{"compound": "Sr2ZnAsN", "space_group": "P21/m", "method": "r2SCAN+rVV10", "heat of formation [eV/atom]": -1.02}
{"compound": "Sb4Se3S3", "space_group": "R3m", "method": "HSE06+D3", "heat of formation [eV/atom]": -0.25}
{"compound": "Ta8Al", "space_group": "I4/mmm", "method": "r2SCAN+D4", "heat of formation [eV/atom]": -0.05}
{"compound": "yttrium zirconium silicide (Y2Zr3Si4)", "space_group": "P21/c", "method": "DFT (r2SCAN)", "heat of formation [eV/atom]": -0.94}